First-principles data

| Compound | Symmetry | Case | Theory | Remark | Result |
|---|---|---|---|---|---|
| SiMe2Cl2 adsorbed on hydroxylated α-Al2O3(0001), with 15.3 bridging OH per nm² | - | non-dissociative adsorption, θ = 0.73 nm⁻² | HSE06-D3//r²SCAN+rVV10 | not checked against measurements | adsorption energy, defined as E(adsorbate/surface) − E(surface) − E(free adsorbate) -0.66 eV |
| Heusler Ni₂HfSn | - | - | r²SCAN + Boltzmann transport with electron-phonon scattering | this method missed its lab check | resistivity due to electron-phonon scattering at 295 K 37.4 μΩ cm; EMFP at 295 K (ρλ product / phonon-limited resistivity) 3.64 nm |
| gaseous SnOCl2 | - | name: dichlorooxotin | binary-encounter-Bethe (BEB) theory on Hartree-Fock orbitals with an ωB97M-V threshold | - | σ_max (total electron-impact ionization) 10.6 Å² |
| amorphous SiO₂ with one OH group per six Si atoms (Si₃₆O₇₅H₆ model) | - | one triplet O2 molecule, at the bottleneck of one simulation cell, centered 2.37 Å from the nearest atom of the unperturbed glass, shortest guest–host contact O···O 2.64 Å | transition-state theory on r²SCAN+rVV10 | not checked against measurements; the glass is a bond-switching model; the search can miss sites where the gas takes an electron or reacts; uncertain by an order of magnitude or more; a real film may be far more permeable | base-10 logarithm of the gas permeability of that cell in mol/(m·s·Pa) at 25 °C in the dilute limit -17.5; base-10 logarithm of the gas permeability of that cell in mol/(m·s·Pa) at 200 °C in the dilute limit -16.5; base-10 logarithm of the gas permeability of that cell in mol/(m·s·Pa) at 400 °C in the dilute limit -15.9 |
| glassy InGaZnO₄ | - | Zn atom (bonded to 4 O; 2.86 Å from the defect) at an O vacancy holding one H (charge +1; as H on metal; the missing O was bonded to 1 In, 1 Ga and 2 Zn; nearest metals Zn at 2.1 Å, Ga at 2.1 Å, In at 2.1 Å, Zn at 2.3 Å and Zn at 3.3 Å) | LAK on r²SCAN geometries | such values missed their lab check; a learned potential made the glass | nuclear quadrupole coupling constant C_Q of ⁶⁷Zn 22.2 MHz |
| polar orthorhombic (Pca21) Hf0.5Zr0.5O2 | - | (111) film at -3% biaxial strain, one quasi-random Hf16Zr16O64 cell, uniform polarization reversal through the tetragonal structure | r²SCAN+rVV10 | this method missed its lab check; the tetragonal structure is distorted; real films switch at far lower fields | forward intrinsic coercive field (maximum-slope estimate from the switching path) 11.7 MV/cm; intrinsic switching field from the maximum slope of the energy path, backward 10.2 MV/cm |
| gaseous Mo(NtBu)(NH2)2 | - | name: diamido(tert-butylimido)molybdenum | B2GP-PLYP-D3(BJ)//ωB97X-D3(BJ) | not checked against measurements; a ground state's spin is unsure | IP_vert 6.04 eV; adiabatic ionisation potential (AIP) 5.99 eV; EA_ad 0.67 eV |
| Mo(110) with adsorbed HCOOH | - | - | detailed balance with unit sticking on rev-vdW-DF2 | this method missed its lab check on binding energies | common logarithm of the desorption rate coefficient k_des in s⁻¹ at 200 °C 0.1; common logarithm of the desorption rate coefficient k_des in s⁻¹ at 300 °C 3.2; common logarithm of the desorption rate coefficient k_des in s⁻¹ at 400 °C 5.3 |
| centrosymmetric orthorhombic (Pbcn) HfO₂ with Y dopants on 3.12% and Ta dopants on 3.12% of the metal sites | - | no applied stress, one SQS realization with cell contents Hf₃₀YTaO₆₄ | r²SCAN+rVV10 | not checked against measurements | relative energy with respect to the ferroelectric Pca2_1 phase 62.4 meV per formula unit |
| (100) surface of HfF₄ | - | reaction Hf(CO)* + 4 F* → Hf vacancy + HfF4(CO)(g) at a top Hf atom (originally bonded to 6 F), 1.52 nm² supercell | r²SCAN+rVV10 | not checked against measurements | etch product desorption energy 3.84 eV |
| [Zr(C₂O₄)(OH)₂(H₂O)₃](aq) + C₂H₂O₄(aq) = [Zr(C₂O₄)₂(H₂O)₄](aq) + H₂O | - | ligand, in any protonation state: oxalate | ωB97M-V/C-PCM//B3LYP-D4 with no outer waters | not checked against measurements, and ωB97M-V/SMD's mean absolute error on binding constants is 8.1 log units | log K at 25 °C 6.8 |
| ferroelectric LiNbO₃ | - | substitutional As impurity at the O site (AsO) | r2SCAN | - | nearest-neighbour As–O distance, charge state +3 1.84 Å; off-center displacement of As (charge state +3) 1.30 Å; nearest-neighbour As–O distance, charge state +1 1.92 Å; off-center displacement of As (charge state +1) 0.68 Å; nearest-neighbour As–Li distance, charge state -1 2.32 Å; off-center displacement of As (charge state -1) 0.57 Å |
| Cu | Fm3̄m, cubic | diffusion of interstitial I, at rest I takes a site of Cu and pushes that atom out, under 1 bar of I2, as if the solution stayed dilute and no compound formed | r²SCAN + harmonic transition-state theory | not checked against measurements; the small cell strains the interstitial, raising its energy; the small cell strains the saddle, raising its energy | common logarithm of the permeability coefficient in atoms per metre per second at 100 °C -80.5; common logarithm of the permeability coefficient in atoms per metre per second at 400 °C -36.6; common logarithm of the permeability coefficient in atoms per metre per second at 800 °C -16.2 |
| rutile TiO₂ with 2 Al_Ti and 1 V_O per 8-f.u. cell | - | lowest-energy configuration found, (100) film under -2% biaxial strain, space group P1 | r²SCAN+rVV10 | not checked against measurements | mean Al–X distance (X = bonded atom) 1.863 Å; length of the shortest bond to any aluminum atom 1.772 Å; ECoN(Al) 5.4; maximum Al displacement from the ideal position 0.27 Å; mean Ti–X distance (X = bonded atom) 1.918 Å; length of the shortest bond to any titanium atom 1.741 Å |
| 2-atom Ag cluster on bare W-terminated WC(0001) | - | most favorable adsorption geometry found, cluster unreacted with the surface | RPBE | the same calculation in r2SCAN+rVV10 missed its lab check | cluster binding energy per atom vs. separated adatoms on the surface (positive = bound) -0.07 eV; energy to remove one atom from the cluster as an isolated adatom -0.14 eV; excess energy per atom relative to the bulk metal -0.09 eV; Eb/n relative to isolated gas-phase atoms (positive = bound) 2.11 eV |
| 1T-HfS2 | P-3m1 | interstitial H | DD-RSH-CAM | this method missed its lab check | trap level Et − Ev (+1/-1) 1.75 eV; trap depth Ec − Et (+1/-1) 0.30 eV |
| TaSi₂ | P6₂22, hexagonal | Ag diffusing by the vacancy mechanism, substituting for Ta, as a complex with a vacant Ta site | RPBE on r²SCAN geometries | not checked against measurements | solute–vacancy binding enthalpy at 0 K (positive when the pair is bound) 0.18 eV |
| Pt_2 cluster on uncovered β-Si₃N₄(0001) | - | unreacted with the surface | r²SCAN+rVV10 | this method missed its lab check; the surface is metastable, as it has a lower form | energy of the heaped or upright form less the flat-lying form 3.75 eV |
| Pb-doped polar orthorhombic Hf₀.₅Zr₀.₅O₂ (Pca2₁) with Pb on 6.25% of cation sites and charge-compensating vacancies on 3.12% of O sites | - | no applied stress, one SQS realization with cell contents Hf₁₅Zr₁₅Pb₂O₆₂ | r²SCAN+rVV10 | - | ECN of Pb 5.6; average length of bonds to Pb 2.424 Å; ECN of Hf 6.6; average length of bonds to Hf 2.126 Å; ECN of Zr 6.5; average length of bonds to Zr 2.140 Å |
| BN | F-43m | Be on B's site | r2SCAN | - | nearest-neighbour Be–N distance, charge state 0 1.60 Å; off-center displacement of Be (charge state 0) 0.15 Å |
| an O vacancy holding one H in amorphous In-Ga oxide (In:Ga = 1:1) | - | charge +1, with H bonded to Ga at 1.80 Å, In at 1.84 Å, and 2.30 Å from the nearest O | r2SCAN | a learned potential made the glass; this method's wavenumbers just missed their lab check | highest H vibrational frequency in the harmonic approximation 1520 cm-1; H Bader charge -0.44 e |
| gas-phase reaction Co(EtCp)2 → Co(cyclo[C(CH2)CHCHCHCH])(EtCp) + CH3 | - | - | ωB97M-V//PBE0-D3(BJ) | not checked against measurements; a ground state's spin is unsure | ΔH_rxn at 298 K 290.5 kJ/mol |
| ScCl₂(ads) → ScCl(ads) + Cl(ads) on Al₃Sc(111) with mixed Al/Sc termination | - | - | RPBE//rev-vdW-DF2 | this method puts whole depositions too far uphill | reaction energy E_rxn, non-interacting separate adsorbates 0.91 eV |
| B–O bond scission by H₃PO₄(aq) in the B(OH)F-OSi(OH)₃ cluster model of borosilicate glass | - | 3 additional explicit H₂O, etchant at 1 mol L⁻¹, associative reaction path | ωB97M-V/SMD//B3LYP-D4 | this method missed its lab check | relative electronic energy of the pre-reactive complex (separated reactants set to zero) -48.8 kJ/mol; electronic energy change from the isolated reactants to the first TS (boron–oxygen bond formation and 2 hydrogen transfers) -44.7 kJ/mol; ΔE_elec of the first intermediate (adduct) vs. separated reactants -81.3 kJ/mol; electronic energy of TS2 (2 H transfers) relative to the separated reactants -35.9 kJ/mol; ΔEel(separated reactants → adduct IM2) -46.1 kJ/mol; ΔEel of the B–O bond-breaking transition state TS3 vs. separated reactants -37.8 kJ/mol |
| aqueous conversion of [Cr(SO4)(H2O)5]⁺ (octahedral, quartet, ligand bound by 1 sulfuryl O) to [Cr(SO4)(H2O)4]⁺ (octahedral, quartet, ligand bound by 2 sulfuryl O) | - | balanced by liquid water; ligand, in any protonation state: sulfate | LC-ωPBE-D3(BJ)/SMD//B3LYP-D4 with no outer waters | not checked against measurements | standard Gibbs energy change (ΔG°, 25 °C) 9.7 kJ/mol |
| hexagonal La₂O₃ | P3̄m1, trigonal | Al–vacancy defect pair (AlLa–VO), energetically preferred configuration in each charge state | DD-r²SCAN | not checked against measurements | trap level Et − Ev (+2/+1) 4.16 eV; ∂(ε(+2/+1) − E_VBM)/∂P 0 meV/GPa; rate of change with pressure of EC − ET for the (+2/+1) level 3 meV/GPa |
| bare NiAl(110) | - | surface Ni atom (bonded to 6 Al and 4 Ni, and to 2 C of the adsorbate; 0.1 Å above the adsorbate-free surface's top heavy atom; one of 2 alike) beside intact adsorbed CpH, coverage 1.08 per nm² | r²SCAN on r²SCAN+rVV10 geometries | - | ground-state Bader charge of Ni -1.11 e; QTAIM charge of Ni in the presence of the core hole, including the hole's charge -0.47 e |
| gas-phase electron-impact dissociative ionization e + Mo(O)H → MoH⁺ + O + 2e | - | - | B2GP-PLYP-D3(BJ)//ωB97X-D3(BJ) | not checked against measurements | thermochemical threshold at 0 K 13.63 eV |
| a-InGaZnO (In:Ga:Zn = 2:1:2) | - | O atom (bonded to 3 In and 1 Zn; 2.60 Å from the defect) at an O vacancy holding one H (charge -1; as H on metal; the missing O was bonded to 3 In and 1 Ga; nearest metals Ga at 1.6 Å, In at 2.2 Å, In at 2.4 Å, In at 2.5 Å and Ga at 3.4 Å) | LAK on r²SCAN geometries | such values missed their lab check; a learned potential made the glass; the structure isn't a minimum in HSE06; it may ionize in a larger cell; metals trap two of the electrons, and in HSE06 such forms are almost never as stable as charge +1 | ¹⁷O quadrupolar coupling constant C_Q -1.47 MHz |
| Ruddlesden-Popper Ca4Hf3O10 | - | stress-free, space group P21/c | r²SCAN+rVV10 | not checked against measurements; the Ruddlesden-Popper cell can't hold tilts that may lower it | O contribution to the valence band maximum 0.94; relative contribution of Hf orbitals to the CB edge 0.78; relative contribution of Ca orbitals to the CB edge 0.15; relative contribution of O orbitals to the CB edge 0.07 |
| non-crystalline In-Ga oxide of metal composition In:Ga = 3:1 | - | O atom (neighbours Ga at 1.86 Å (which has 3 O), In at 2.13 Å (5 O), In at 2.21 Å (5 O); 1.88 Å from the defect) at an O vacancy holding one H (charge -1; as H on metal; the missing O was bonded to 3 In and 1 Ga; nearest metals Ga at 1.3 Å, In at 1.7 Å, In at 2.6 Å, In at 2.6 Å and In at 3.7 Å) | LAK ΔSCF on r²SCAN geometries | not checked against measurements; a learned potential made the glass; metals trap two of the electrons, and in HSE06 such forms are almost never as stable as charge +1; without the cell's charged background, about 0.2 eV higher per unit of positive charge | O 1s chemical shift in binding energy, referenced to the average of all O sites in the defect-free film -0.66 eV |
| non-crystalline In-Ga oxide of metal composition In:Ga = 1:5 | - | O atom (bonded to 3 Ga; 2.86 Å from the defect) at an O vacancy holding one H (charge +1; as H on metal; the missing O was bonded to 1 In and 3 Ga; nearest metals Ga at 2.0 Å, In at 2.3 Å, Ga at 2.4 Å, Ga at 2.9 Å and In at 3.6 Å) | r2SCAN | such values missed their lab check; a learned potential made the glass | ¹⁷O quadrupolar coupling constant C_Q 5.80 MHz; quadrupole asymmetry parameter η 0.56 |